| Crystal | Symmetry | System | Theory | ΔHf [eV/atom] | lab value |
|---|---|---|---|---|---|
| LaBeFeO4 | P6_3 | - | r2SCAN+U | -2.70 | - |
| YCo4B | P6/mmm | ISPIN = 1 | r²SCAN | -0.07 | - |
| LuAgSe2 | P-3m1 | - | r2SCAN+rVV10 | -1.35 | - |
| Li3AuS2 | P4_2/mcm | - | r²SCAN | -1.16 | - |
| CsRbNa4O3 | I4mm | - | r²SCAN | -1.25 | - |
| LaAgAu | P-62m | - | r²SCAN | -0.64 | - |
| BaReO3Cl3 | P31c | - | r2SCAN+rVV10 | -2.02 | - |
| LaIr2 | Fd-3m | - | GGA-PBE | -0.70 | - |
| Be3N2 | P63/mmc | - | r2SCANh | -1.20 | formation enthalpy = -136.5 kcal/mol (β, hexagonal, 298 K) |
| LiB2C2 | Pnnm | - | r²SCAN | -0.09 | - |
| In(OH)2F·H2O | P-1 | - | r2SCAN+rVV10 | -1.48 | - |
| CrIr3 | P6_3/mmc | - | r²SCAN | -0.21 | - |